DFT results

## CoSc6Sb2 (P-62m)
DFT (r2SCAN) results
cell volume per atom: 22 Å³ per atom

## Nb20TaSc2S40 (P-1)
DFT (LDA) results
cell volume per atom: 18 Å³ per atom